DFT results

antimony tribromide [P-1, no. 2], 1 GPa / GW (G0W0 from HSE06) / calculated direct gap Eg,dir: 3.255 eV